| Crystal | Symmetry | Case | Theory | Cleavage energy [J m-2] |
|---|---|---|---|---|
| trigonal antimony triiodide | - | nanosheet, N = 2 layers | DFT-LDA | 0.2 |
| BeCl₂ (beryllium chloride) | P3̄m1 | nanosheet, N = 4 layers | PBEsol+D3(BJ) | 0.3 |
| ZrSnS4 | P2/m | sheet, 2 layers | PBE+D3(BJ) | 0.4 |
| SnSb₂S₂Te₂ | R3m | nanosheet, thickness 1 layer | optB88-vdW | 0.4 |